According to r²SCAN+rVV10 shifted to the HSE06 gap, C₄H₉N₇ [P2₁/m] has a real part of the refractive index for E ∥ b at 589 nm of 1.51, a n(589 nm) at 16° from c of 1.72 and a RI at 589 nm (vibration direction 22° from a) of 1.78.
At the r²SCAN+rVV10 level, C₄H₉N₄Sb [P-1] shows a formation energy of 0.0 eV per atom.
At the r²SCAN+rVV10 level, C6H16N6O6 [P21/c] shows a mh* at 23° from [101] of 20 m_0 and a mh* at 25° from [10−1] of 35 m_0.
At the DFT-r2SCAN level, Sn₂Co₃Zr₂ [R3m] shows a formation energy of -0.4 eV per atom.
At the r²SCAN+rVV10 level, C₉H₆F₃NOS [P2₁] shows a bulk-to-shear modulus ratio of 2.20, a compressional wave velocity of 3.28 km s⁻¹, a transverse wave speed cT of 1.75 km s⁻¹, a mean sound velocity vm of 1.95 km s⁻¹, a Debye temp. of 262 K and a glass limit of κ_lat of 0.77 W/m·K.
At the r²SCAN+U level, MoLiO₂ [C2/m] shows a formation energy of -2.1 eV per atom.
According to DFT-r2SCAN, Hf2VPd4As4 [Pm] has an average Bader volume of Hf of 13.6 Å³, an average Bader volume of V of 11.3 Å³, an average Bader volume of Pd of 17.9 Å³ and an average Bader volume of As of 20.2 Å³.
According to DFT-r2SCAN, Sn₃AlBa₄ [Pmm2] has an electron occupation of the 5p subshell per barium atom of 6.0, a Ba 5p-band center vs. EF (occupied states) of -14.23 eV, an electron occupation of the 3p subshell per aluminum atom of 2.7, an Al 3p-band center vs. EF (occupied states) of -1.54 eV, an electron occupation of the 5s subshell per tin atom of 1.6 and a Sn 5s-band center vs. EF (occupied states) of -7.08 eV.